Computed values

With r2SCAN, we obtain for Li5InCl8 (space group F-43m) a mean atomic volume of 21 A^3/atom.